Calculated properties

ZnO in P3m1, -1.2% [11-20] uniaxial strain by DFT-r2SCAN -> strain averaged over the two transverse directions 0.448 %
Ta2Mo2S7Te in P3m1, +1% [1-100] uniaxial strain by r2SCAN+D3(BJ) -> strain averaged over the two transverse directions -0.194 %
Sr3TiAl2O9 in P-3m1, +2% [0001] uniaxial strain by DFT-r2SCAN -> strain averaged over the two transverse directions -0.463 %
Cd7HgS7Se in R3m, -1% [0001] uniaxial strain by DFT-r2SCAN -> strain averaged over the two transverse directions 0.318 %
Ge6Se5Te in C2/m, +3% uniaxial strain along [100] by DFT-r2SCAN (remark: doubtful: the cells may differ in a second way, such as a distortion that only some of them made, so their differences needn't come from the stated change) -> strain averaged over the two transverse directions -1.152 %
ordered Ta0.75Nb0.25Ru in I4/mmm, +0.8% [110] uniaxial strain by DFT-r2SCAN -> strain averaged over the two transverse directions -0.220 %
K5PdAgO2 in P4/mmm, +1% [001] uniaxial strain by DFT-HSE06 -> strain averaged over the two transverse directions -0.172 %
Cs4K2SbP in P-6m2, -1% [0001] uniaxial strain by DFT-HSE06 -> strain averaged over the two transverse directions 0.200 %
rhombohedral Bi, -0.75% [11-20] uniaxial strain by DFT-r2SCAN -> strain averaged over the two transverse directions 0.313 %
MnIr3O8 in R-3m, +2% [11-20] uniaxial strain by rev-vdW-DF2 -> strain averaged over the two transverse directions -0.863 %
Ti in P6/mmm, +0.5% uniaxial strain along [0001] by DFT-r2SCAN -> strain averaged over the two transverse directions -0.087 %
Zr2RuGe2 in P4/mbm, -1% [110] uniaxial strain by DFT-r2SCAN -> strain averaged over the two transverse directions 0.269 %
Hf2Ni4ZnGa in P-3m1, -0.8% [1-100] uniaxial strain by DFT-r2SCAN -> strain averaged over the two transverse directions 0.276 %
Y3ScO6 in R3, +0.8% uniaxial strain along [0001] by DFT-HSE06 -> strain averaged over the two transverse directions -0.180 %
Y4Rh2Co2BC in I4/mmm, -1.5% [001] uniaxial strain by DFT-PBEsol -> strain averaged over the two transverse directions 0.353 %
Bi4SSeTe4 in R3m, +1% uniaxial strain along [11-20] by r2SCAN+rVV10 -> strain averaged over the two transverse directions -0.335 %
Fe3Sn2 in R-3m, +2% uniaxial strain along [0001] by DFT-PBEsol -> strain averaged over the two transverse directions -0.324 %
Os2PO5 in I4_1/amd, -2% [001] uniaxial strain by DFT-r2SCAN -> strain averaged over the two transverse directions 0.540 %
HfTi3Si2C6 in P3m1, +1.6% [11-20] uniaxial strain by DFT-PBEsol -> strain averaged over the two transverse directions -0.485 %
ilmenite-type ZnSiO3 in R-3, +1.2% uniaxial strain along [0001] by DFT-HSE06 -> strain averaged over the two transverse directions -0.183 %
TaCo6Cu in P4/mmm, +3% uniaxial strain along [001] by DFT-PBEsol -> strain averaged over the two transverse directions -1.056 %
VMo2TaSe8 in P3m1, +1.5% [11-20] uniaxial strain by r2SCAN+rVV10 -> strain averaged over the two transverse directions -0.333 %
USn in R-3m, +0.8% [0001] uniaxial strain by DFT-PBEsol -> strain averaged over the two transverse directions -0.137 %
CrFe5Al4 in P4/mmm, +0.75% uniaxial strain along [001] by DFT-PBEsol -> strain averaged over the two transverse directions -0.240 %